Computed values

HISS gives Ni on Si's site in zinc-blende SiGe [F-43m] (an ordered alloy, net spin 2 μB at charge 0 and 1 μB at charge -1) (remark: the same atoms are lower as another defect; the spin is unsure; such values missed their lab check) an emission bandwidth at 0 K for electron capture by a center of charge 0 of 0.05 eV and a free-to-bound emission linewidth at 0 K (hole capture in charge state -1) of 0.07 eV.
HSE06 hybrid DFT predicts that an indium-for-barium substitution (In_Ba) in tetragonal BaTiO3 [#99] (remark: the perfect host is probably unstable at 0 K; the host's gap is unsure; this method missed its lab check) has a (+/0) charge transition level above the VBM of 2.48 eV, a (+/0) charge transition level below the CBM of 0.89 eV, a (0/-) charge transition level above the VBM of 2.72 eV and a (0/-) charge transition level below the CBM of 0.65 eV.